We ran HSE06+BSE on Hf3ZrO8 in Pm and found that its reflectance (589 nm) is 17.20 % and its refractive index at a wavelength of 589 nm is 2.417.
When Ca12Sn3SiO4 in Im-3m is calculated with DFT-PBEsol, the reflectance (589 nm) is 41.92 %, the refractive index at a wavelength of 589 nm is 3.788, the extinction coefficient k at 589 nm is 1.779, the refractive index at a wavelength of 193 nm is 1.252 and the extinction coefficient k at 193 nm is 1.574.
We ran DFT-r2SCAN on Co6TiSi4 in P-6m2 and found that its reflectance (589 nm) is 52.65 %, its refractive index at a wavelength of 589 nm is 3.302, its extinction coefficient k at 589 nm is 3.064, its refractive index at a wavelength of 193 nm is 2.080 and its extinction coefficient k at 193 nm is 2.336.
When substitutional In on the Si site (InSi) (6-fold site) in benitoite-type BaSi4O9 (1-in-8 replacement) is calculated with DFT-PBEsol, the reflectance (589 nm) is 5.442 %, the refractive index at a wavelength of 589 nm is 1.604, the extinction coefficient k at 589 nm is 0.066, the refractive index at a wavelength of 193 nm is 2.040 and the extinction coefficient k at 193 nm is 0.195.
When La2Pt2Mg in P4/mbm is calculated with DFT-PBEsol, the reflectance (589 nm) is 48.07 %, the refractive index at a wavelength of 589 nm is 2.359, the extinction coefficient k at 589 nm is 2.624, the refractive index at a wavelength of 193 nm is 1.143 and the extinction coefficient k at 193 nm is 2.074.
We ran rev-vdW-DF2 on Cu2RuBr6 in R-3 and found that its reflectance (589 nm) is 21.10 %, its refractive index at a wavelength of 589 nm is 2.354, its extinction coefficient k at 589 nm is 0.827, its refractive index at a wavelength of 193 nm is 2.193 and its extinction coefficient k at 193 nm is 1.124.
When Zn2SiO4-II is calculated with HSE06+BSE, the reflectance (589 nm) is 8.284 % and the refractive index at a wavelength of 589 nm is 1.808. When Zn2SiO4 (willemite, R-3) is measured, the refractive index is 1.691 (at 589 nm).
We ran HSE06+BSE on LaScVAsO8 in I-4m2 and found that its reflectance (589 nm) is 12.33 % and its refractive index at a wavelength of 589 nm is 2.082.
We ran BEEF-vdW on CaGe2P2 in C2/m and found that its reflectance (589 nm) is 44.58 %, its refractive index at a wavelength of 589 nm is 4.547, its extinction coefficient k at 589 nm is 1.432, its refractive index at a wavelength of 193 nm is 0.652 and its extinction coefficient k at 193 nm is 2.187.
When ordered Ag6Sn0.5Ge0.5SO8 in I-4m2 is calculated with N12, the reflectance (589 nm) is 19.95 %, the refractive index at a wavelength of 589 nm is 2.525, the extinction coefficient k at 589 nm is 0.438, the refractive index at a wavelength of 193 nm is 1.833 and the extinction coefficient k at 193 nm is 0.727.
When CdHgO2 in Pmmn is calculated with mBEEF, the reflectance (589 nm) is 26.40 %, the refractive index at a wavelength of 589 nm is 2.841, the extinction coefficient k at 589 nm is 0.830, the refractive index at a wavelength of 193 nm is 1.818 and the extinction coefficient k at 193 nm is 1.236.
We ran DFT-PBEsol on Au6Si in R-3 and found that its reflectance (589 nm) is 63.90 %, its refractive index at a wavelength of 589 nm is 1.716, its extinction coefficient k at 589 nm is 3.411, its refractive index at a wavelength of 193 nm is 1.768 and its extinction coefficient k at 193 nm is 1.827.
When ordered Ag2Te0.5Se2.5 in I4/m is calculated with BEEF-vdW, the reflectance (589 nm) is 56.21 %, the refractive index at a wavelength of 589 nm is 2.912, the extinction coefficient k at 589 nm is 3.361, the refractive index at a wavelength of 193 nm is 1.102 and the extinction coefficient k at 193 nm is 1.405.
When ordered Mg0.5Zn2.5BN3 in I4/mmm is calculated with DFT-r2SCAN, the reflectance (589 nm) is 16.32 %, the refractive index at a wavelength of 589 nm is 2.350, the extinction coefficient k at 589 nm is 0.096, the refractive index at a wavelength of 193 nm is 2.374 and the extinction coefficient k at 193 nm is 1.314.
We ran DFT-PBEsol on substitutional Sc on the Hf site (ScHf) in HfTaAl4 in F-43m (1-in-4 replacement) and found that its reflectance (589 nm) is 56.74 %, its refractive index at a wavelength of 589 nm is 4.136, its extinction coefficient k at 589 nm is 3.444, its refractive index at a wavelength of 193 nm is 1.333 and its extinction coefficient k at 193 nm is 2.768.
We ran DFT-r2SCAN on ScAgSn in P-6m2 and found that its reflectance (589 nm) is 52.26 %, its refractive index at a wavelength of 589 nm is 3.505, its extinction coefficient k at 589 nm is 3.012, its refractive index at a wavelength of 193 nm is 1.062 and its extinction coefficient k at 193 nm is 2.240.